DFT results

Q: What does DFT-r2SCAN give for La2OSe2 [P2_1/c]?
A: The me* (DOS) is 4.6 mₑ, the NC (300 K) is 2.4e+20 cm^-3, the energy difference between the first and second conduction bands is 0.00 eV, the effective mass of a hole (m*h) is 1.3 mₑ, the effective hole mass for density of states calculations is 2.6 mₑ and the effective density of states at the valence band edge at 300 K is 1.1e+20 cm^-3.

Task: estimate the DFT-r2SCAN result for RhPt12Sb3 [P4/mmm].
Answer: Pt–Sb nearest-neighbor distance 2.73 Å, smallest platinum–platinum separation d_min 2.79 Å and Rh–Pt nearest-neighbor distance 2.79 Å

Q: What does DFT-r2SCAN give for Sc4Ru2ZnGa [R-3m]?
A: The Sc 3d PDOS at EF (states/eV/Sc atom) is 0.48, the Ru 4d PDOS at EF (states/eV/Ru atom) is 0.59, the Zn 3d PDOS at EF (states/eV/Zn atom) is 0.017, the Ga 4s PDOS at EF (states/eV/Ga atom) is 0.11 and the Ga 4p PDOS at EF (states/eV/Ga atom) is 0.39.

Task: estimate the DFT-r2SCAN result for Ta3W13 [Amm2].
Answer: color coordinate L* 79, CIELAB a* 1, CIELAB b* 3 and C* 3

Task: estimate the DFT-r2SCAN result for La2Ni4ZnSi3 [P-4m2].
Answer: hyperbolic bandwidth 0.00 eV and average interband dielectric loss factor ε″ over the 800–2500 nm band 32

Task: estimate the DFT-r2SCAN result for TlAgNpS3 [Cmcm].
Answer: electron effective mass along c 2.5 mₑ, electron effective mass along a 4.3 mₑ and me*[010] 7.6 mₑ

Task: estimate the DFT-r2SCAN result for Fr3(NH3)4F3 [I-43d].
Answer: formation energy -1.02 eV/atom

Q: What does DFT-r2SCAN give for CrCo6Al5 [Cmmm]?
A: The net magnetic moment μ is 0.00 Bohr magnetons per atom.